Computed values

With TASK, we obtain for interstitial H near the interface of SiO2 on relaxed Si0.25Ge0.75(001) (8.6 Å into the Si0.25Ge0.75 from interface 1, bonded to 1 Ge + 1 Si at charge +1, bonded to 1 Si at charge -1) (remark: one site in one model; shallow levels aren't counted) a q(E$_F$ = E$_{VBM}$), Si$_{0.25}$Ge$_{0.75}$ of 1 e and a stable charge state for the Fermi level at the Si$_{0.25}$Ge$_{0.75}$ conduction band minimum of -1 e.